First-principles data

| formula | space group | system | functional | remark | result |
|---|---|---|---|---|---|
| barium tetrafluorostannate | No. 38 | - | HSE06 | - | calculated band gap 4.26 eV |
| Al1 Cu1 Ga3 In1 O8 | No. 160 | - | HSE06 | doubtful | calculated band gap 1.01 eV |
| Ta6O | C2/m | +2.4% biaxial strain in the (001) plane, other dimensions held | HSE06 | - | density of states within about 0.2 eV of the Fermi level 0.418 states/eV per atom; energy relative to the unstrained cell 28.70 meV/atom; mean in-plane stress, positive in tension 11.17 GPa |
| Ti3Mn | Immm | at 6 GPa | PET-OMAD-S (machine-learned potential) | - | volume 14.0 Å³ per atom |
| Ba3 O9 Sc4 | No. 148 | - | PBEsol | - | lowest optical phonon at the zone centre (negative if imaginary) 52.59 cm⁻¹; mean electronic relative permittivity 4.757; long-wavelength refractive index (mean over directions) 2.181; birefringence (extraordinary less ordinary index) 0.062 |
| Ag2 Br4 Pb1 | No. 12 | - | GFN1-xTB (tight binding) | doubtful: it relaxed to a cell whose proportions differ from the given one's by over 8%; without LO-TO splitting | top optical phonon 177 cm⁻¹ |
| Ga1 In1 S1 Se2 | No. 9 | under biaxial strain of -1.5% in the (010) plane, other dimensions fixed | r2SCAN | - | calculated band gap 1.53 eV |
| BaSb2O6 | P4/mmm | -2% biaxial strain in the (001) plane | PET-OMAD-S (machine-learned potential) | without LO-TO splitting | top optical phonon 875 cm⁻¹ |